Simulation summary

r2SCAN run on amorphous InGaZnO4 (cooled at 270 K/ps), O atom (bonded to 2 In and 1 Zn; 3.11 Å from the defect) at an O vacancy holding one H (charge +1; as H on metal; the missing O was bonded to 2 In and 1 Zn; nearest metals Zn at 1.9 Å, In at 2.1 Å, In at 2.3 Å, Ga at 3.2 Å and Ga at 3.3 Å) (remark: such values missed their lab check; a learned potential made the glass) finished: quadrupole coupling C_Q of ¹⁷O = 5.91 MHz, field-gradient asymmetry η = 0.61